Crystal	Symmetry	Functional	Result
CaIn2Bi	P4/mmm	r²SCAN+rVV10	width of the photon-energy interval showing hyperbolic behaviour 0.00 eV; metric chroma (C*) 4; CIELAB lightness 88; a* (+ red, − green) 2; b* 3; plasma energy (minimum over polarisation directions) 6.20 eV
BiZrCl6	I4/m	r²SCAN+D4	volumetric mass density 3.72 g cm⁻³; E_hull (compound itself excluded from the hull) 70 meV/atom
BaHAt	P-6m2	r²SCAN+rVV10	mean atomic volume 31 Å³ per atom
HgZnGeSe4	I-4	HSE	calculated E_gap 1.6 eV
ordered K0.5Na0.5HgF3	R3	r²SCAN+rVV10	mean atomic volume 16 Å³ per atom
Tl3Se2	R-3m	isotropic Eliashberg theory in r²SCAN	isotropic Migdal–Eliashberg critical temperature 2.6 K
Ba2CaF6	Immm	r²SCAN	total (electronic + ionic) dielectric constant 9
ordered SrCd0.5Zn0.5O2	Cm	TASK	calculated offset of the lowest direct gap above the band gap from the TASK meta-GGA 0.35 eV